Crystal & Case & Method & Remark & Enthalpy at 298 K relative to the separated reactants [kJ/mol] \\
\hline
reactant complex of the gas-phase ligand exchange RhCp(CO)2 + AlH3 → RhH(CO)2 + AlH2Cp & singlet state & PBE0-D3(BJ)//ωB97X-D3(BJ) & not checked against measurements & -70.1 \\